Formula	Symmetry	System	Theory	Electron work function [eV]
V3Zn3Al	P63/m	(0001) surface, 4.3 Å film	DFT-r2SCAN	4.58
Lu2Pt	Pnma	(010) surface, 6.9 Å film	DFT-PBEsol	3.47